Calculated properties

Within r2SCAN+SOC, the (001) surface of TaNbWMo3 (P21/m) (8.5 Å film) (remark: doubtful: it includes the strain energy of another functional's geometry) is found to have a surface energy per unit area of 3.49 J/m^2. Within DFT (r2SCAN), the (110) surface of PdAsO4 (I4_1md, No. 109) (6.9 Å thick layer) is found to have a surface energy per unit area of 0.41 J/m^2. The (001) surface of PdPtAs4 (P21/c) (6.0 Å film) was studied in DFT (r2SCAN), where its surface energy per unit area equals 0.91 J/m^2. The (010) surface of CuCd2InSe4 (Cm) (10.5 Å film) was studied in PET-OMAD-S (machine-learned potential), where its surface energy per unit area equals 0.32 J/m^2. Within AM05, the (110) surface of Ru (Fm-3m, No. 225) (4.0 Å thick layer) (remark: doubtful: it includes the strain energy of another functional's geometry) is found to have a surface energy per unit area of 3.31 J/m^2. Within DFT-LDA, the (100) surface of CuGe2P3 (Imm2) (7.6 Å film) (remark: doubtful: it includes the strain energy of another functional's geometry) is found to have a surface energy per unit area of 1.05 J/m^2. Within DFT (r2SCAN), the (100) surface of V2O3 (C2/m, No. 12) (9.9 Å thick layer) (remark: doubtful: the cells may be in different spin or electronic states, so their differences needn't come from the stated change) is found to have a surface energy per unit area of 1.17 J/m^2. Within DFT (r2SCAN), the (101) surface of Ti3TaMn2 (P4/mmm, No. 123) (11.3 Å thick layer) is found to have a surface energy per unit area of 1.91 J/m^2. The (010) surface of La3Ni4Si2 (C2/m, No. 12) (8.0 Å thick layer) was studied in HSE12 (remark: doubtful: it includes the strain energy of another functional's geometry), where its surface energy per unit area equals 1.41 J/m^2. Within HISS, the (110) surface of MgZrPdZn (F-43m) (4.6 Å film) (remark: doubtful: it includes the strain energy of another functional's geometry) is found to have a surface energy per unit area of 1.45 J/m^2. Within DFT (r2SCAN), the (110) surface of Ag9Cu (P4/m) (4.5 Å film) is found to have a surface energy per unit area of 1.11 J/m^2. The (010) surface of InAl4As3Sb2 (Cm, No. 8) (8.4 Å thick layer) was studied in DFT (PBEsol), where its surface energy per unit area equals 0.63 J/m^2. Within DFT (r2SCAN), the (100) surface of TiMoCu (P4/nmm, No. 129) (4.7 Å thick layer) is found to have a surface energy per unit area of 2.67 J/m^2. The (0001) surface of Cr3Fe (R-3m) (6.4 Å film) was studied in MACE-MPA-0 (machine-learned potential), where its surface energy per unit area equals 3.15 J/m^2. Within optPBE-vdW, the (001) surface of Zr2Nb (P4/nmm, No. 129) (11.3 Å thick layer) (remark: doubtful: it includes the strain energy of another functional's geometry) is found to have a surface energy per unit area of 1.53 J/m^2. Within optB88-vdW, the (100) surface of Sc5Sb4S (I4/mmm, No. 139) (8.1 Å thick layer) (remark: doubtful: it includes the strain energy of another functional's geometry) is found to have a surface energy per unit area of 1.08 J/m^2. The (100) surface of Pt4Ni3Ga (I4/mmm) (5.8 Å film) was studied in PET-OMat-S (machine-learned potential), where its surface energy per unit area equals 1.92 J/m^2. The (110) surface of CsCl-type LuCd (Pm-3m) (12.8 Å film) was studied in r2SCAN+SOC, where its surface energy per unit area equals 1.17 J/m^2. The (001) surface of Au5Zn2 (C2/c, No. 15) (11.0 Å thick layer) was studied in vdW-DF2 (remark: doubtful: it includes the strain energy of another functional's geometry), where its surface energy per unit area equals 0.80 J/m^2. The (0001) surface of D019 Co3Pt (4.1 Å thick layer) was studied in CHGNet 0.3.0 (machine-learned potential), where its surface energy per unit area equals 1.23 J/m^2. The (10-10) surface of ZrRh3Zn2 (P-3m1) (7.5 Å film) was studied in PET-MAD-S 1.6 (machine-learned potential), where its surface energy per unit area equals 2.15 J/m^2. The (100) surface of LaBiTe (Pnma, No. 62) (12.0 Å thick layer) was studied in DFT (PBEsol), where its surface energy per unit area equals 1.00 J/m^2. Within DFT-LDA, the (101) surface of Ti4CoSn (P4/mcc, No. 124) (6.0 Å thick layer) (remark: doubtful: it includes the strain energy of another functional's geometry) is found to have a surface energy per unit area of 1.74 J/m^2. Within MEAM (force field), the (10-10) surface of MnNi5 (P-62m) (3.7 Å film) is found to have a surface energy per unit area of 1.84 J/m^2. Within CHGNet 0.3.0+D3(BJ) (machine-learned potential), the (001) surface of CsIF (I4/mmm, No. 139) (10.5 Å thick layer) is found to have a surface energy per unit area of 0.44 J/m^2. Within r2SCAN+SOC, the (100) surface of SrHfPt (P4/nmm, No. 129) (9.3 Å thick layer) (remark: doubtful: it includes the strain energy of another functional's geometry) is found to have a surface energy per unit area of 1.21 J/m^2. Within hybrid DFT (HSE06), the (010) surface of Sr2Au3Ag (Cm, No. 8) (4.7 Å thick layer) (remark: doubtful: it includes the strain energy of another functional's geometry) is found to have a surface energy per unit area of 0.76 J/m^2. The (001) surface of LiVSi2O6 (C2/c) (4.9 Å film) was studied in DFT (PBEsol), where its surface energy per unit area equals 1.46 J/m^2. The (100) surface of BaCo2Ge2 (I4/mmm) (5.9 Å film) was studied in hybrid DFT (HSE06) (remark: doubtful: it includes the strain energy of another functional's geometry), where its surface energy per unit area equals 1.20 J/m^2. Within EAM (force field), the (10-10) surface of Mo3Co3Al2 (R32, No. 155) (10.0 Å thick layer) is found to have a surface energy per unit area of 1.65 J/m^2. Within hybrid DFT (HSE06), the (110) surface of Sc5SiS4 (I4/m) (11.6 Å film) (remark: doubtful: it includes the strain energy of another functional's geometry) is found to have a surface energy per unit area of 0.86 J/m^2. The (110) surface of Ca2ZnGa6 (C2/m) (5.0 Å film) was studied in hybrid DFT (HSE06) (remark: doubtful: it includes the strain energy of another functional's geometry), where its surface energy per unit area equals 0.72 J/m^2.